{"compound": "PtSiGe", "space_group": "No. 82", "method": "MACE-MPA-0 (machine-learned potential)", "formation energy from the elements [eV/atom]": -0.37}
{"compound": "V5Cr3", "space_group": "P4/mmm", "system": "+1% uniaxial strain along [110]", "method": "DFT (PBEsol)", "density of states within about 0.2 eV of the Fermi energy [states/eV per atom]": 1.127, "E_strain [meV atom⁻¹]": 0.321, "uniaxial stress (+ tensile, − compressive) [GPa]": 0.719}
{"compound": "In5Ni", "space_group": "No. 140", "method": "DFT (r2SCAN)", "density of states within about 0.4 eV of the Fermi energy [states/eV per atom]": 0.325, "total energy with respect to the Pmma structure [meV atom⁻¹]": 10.64}
{"compound": "Au5PtCoFe", "space_group": "No. 25", "method": "DFT (PBEsol)", "density of states within about 0.2 eV of the Fermi energy [states/eV per atom]": 0.615, "DOS spin polarization near EF [%]": -53.19, "VRH shear modulus G [GPa]": 42.51, "E_VRH [GPa]": 118.6, "largest single-site spin moment (m_max) [Bohr magnetons]": 3.038, "Hill-averaged Poisson ratio": 0.395}
{"compound": "InTi2N", "space_group": "No. 160", "method": "DFT (r2SCAN)", "cell length a [Å]": 3.064, "c [Å]": 21.20, "density [g cm⁻³]": 6.492, "avg. NN distance rNN [Å]": 2.316, "shortest In–neighbor distance in the first coordination shell [Å]": 2.976, "largest In–ligand distance in the first coordination shell [Å]": 3.064, "experimental value": "InTi2N (P63/mmc): density 6.54 g/cm³ (theoretical density from lattice parameters)"}
{"compound": "Al2WNb3C2", "space_group": "No. 156", "method": "rMGGAC", "density of states within about 0.2 eV of the Fermi energy [states/eV per atom]": 0.341}
{"compound": "Li7Nb12S24", "space_group": "P-1", "method": "hybrid DFT (HSE06)", "calculated energy band gap [eV]": 0.00}
{"compound": "Mg4RbSb3", "space_group": "No. 123", "method": "mTASK", "electron band mass [m_0]": 0.41}
{"compound": "GeSc2S2Te2", "space_group": "No. 44", "method": "DFT (r2SCAN)", "remark": "doubtful: the gap is so narrow that the bands may be crossed or inverted", "calculated energy band gap [eV]": 0.07}
{"compound": "IrFeMoSi", "space_group": "No. 160", "method": "DFT (r2SCAN)", "average volume per atom [A^3/atom]": 13.2}
{"compound": "Cd4Co3Fe", "space_group": "No. 123", "method": "OFR2", "remark": "doubtful: it includes the strain energy of another functional's geometry", "formation energy from the elements [eV/atom]": 0.38}
{"compound": "Ag2B2SSe3", "space_group": "No. 5", "system": "ordered, space group C2, 33% unlike pairs", "method": "PET-OMat-S (machine-learned potential)", "average volume per atom [A^3/atom]": 18.6}
{"compound": "Ti2As", "space_group": "No. 62", "system": "cell parameters taken from Ti2P", "method": "DFT (r2SCAN)", "density of states within about 0.4 eV of the Fermi energy [states/eV per atom]": 0.708}
{"compound": "Sc5Sb4Te", "space_group": "No. 71", "method": "DFT (r2SCAN)", "average volume per atom [A^3/atom]": 25.6}
{"compound": "SbAs3Se6", "space_group": "No. 11", "system": "-1.6% uniaxial strain parallel to [100]", "method": "HSE06+D3", "calculated minimum direct energy gap [eV]": 1.108, "E_strain [meV atom⁻¹]": 0.482, "uniaxial stress (+ tensile, − compressive) [GPa]": -0.367}
{"compound": "Fe4Pd3Pt", "space_group": "No. 139", "method": "EAM (force field)", "remark": "without LO-TO splitting", "highest Γ-point phonon frequency [cm⁻¹]": 245}
{"compound": "K4F3Br", "space_group": "Pmmm", "method": "vdW-DF-cx", "calculated energy band gap [eV]": 4.77}
{"compound": "PtRu7", "space_group": "No. 123", "method": "WC", "average volume per atom [A^3/atom]": 13.6}
{"compound": "CdPb3S2Se2", "space_group": "No. 160", "system": "under biaxial strain of -2.25% in the (11-20) plane", "method": "vdW-DF-cx", "remark": "doubtful", "electron band mass [m_0]": 0.16}
{"compound": "Pt3Nb", "space_group": "No. 139", "system": "under biaxial strain of -1.2% in the (001) plane", "method": "DFT (r2SCAN)", "cell length a [Å]": 3.893, "c [Å]": 8.181, "density [g cm⁻³]": 18.16, "avg. NN distance rNN [Å]": 2.753, "shortest Pt–neighbor distance in the first coordination shell [Å]": 2.753, "largest Pt–ligand distance in the first coordination shell [Å]": 2.824}
{"compound": "CrBO4", "space_group": "No. 82", "method": "DFT (PBEsol)", "R at 589 nm [%]": 15.45, "refractive index n (λ = 589 nm)": 2.200, "589 nm extinction coefficient": 0.411, "refractive index n (λ = 193 nm)": 1.138, "193 nm extinction coefficient": 0.941}
{"compound": "GaAlIn2S4", "space_group": "No. 1", "method": "PET-OMAD-S (machine-learned potential)", "average volume per atom [A^3/atom]": 23.6}
{"compound": "Ni4CuCo3", "space_group": "No. 123", "method": "DFT (PBEsol)", "formation energy from the elements [eV/atom]": 0.01}
{"compound": "Ag2Pd3", "space_group": "No. 123", "system": "under biaxial strain of -1% in the (001) plane", "method": "DFT (PBEsol)", "density of states within about 0.2 eV of the Fermi energy [states/eV per atom]": 0.808, "E_strain [meV atom⁻¹]": 1.280, "⟨σ∥⟩ (tension positive) [GPa]": -1.633}
{"compound": "CuNb2", "space_group": "No. 140", "method": "DFT-LDA", "density of states within about 0.2 eV of the Fermi energy [states/eV per atom]": 0.888}
{"compound": "InCsTe", "space_group": "No. 63", "method": "hybrid DFT (HSE06)", "calculated energy band gap [eV]": 0.00}
{"compound": "Ca3SiO", "space_group": "Pm-3m", "method": "DFT (r2SCAN)", "formation energy from the elements [eV/atom]": -1.64}
{"compound": "CdZnMg2SeTe3", "space_group": "No. 6", "method": "EV93", "electron band mass [m_0]": 0.18}
{"compound": "AuCl3 (gold(III) chloride)", "space_group": "No. 14", "system": "[001]–[010] shear strain: +3%", "method": "GW (G0W0@r2SCAN)", "calculated minimum direct energy gap [eV]": 3.244, "median energy of optical excitations [eV]": 7.777}
{"compound": "MoW", "space_group": "No. 227", "method": "OFR2", "density of states within about 0.2 eV of the Fermi energy [states/eV per atom]": 0.520}
{"compound": "Ni5CoO8", "space_group": "No. 216", "system": "+2% (111) biaxial strain, out-of-plane dimension fixed", "method": "DFT (PBEsol)", "avg. NN distance rNN [Å]": 1.908, "shortest Ni–neighbor distance in the first coordination shell [Å]": 1.902, "largest Ni–ligand distance in the first coordination shell [Å]": 1.981}
{"compound": "PbSi2C2", "space_group": "No. 160", "method": "hybrid DFT (HSE06)", "calculated energy band gap [eV]": 0.00}